Formula	Space group	Theory	Heat of formation [eV per atom]
CsScBr<sub>3</sub>	Pm-3m, cubic	PET-MAD-S 1.6 (machine-learned potential)	-1.96